DFT results

r²SCAN+rVV10 predicts that NaH3Se2O6 (sodium trihydrogen selenite) (space group P21/c) has a calculated band gap of 4.69 eV. In experiments on it, the optical gap is 4.95 eV (α, single crystal, 293 K, optical absorption edge).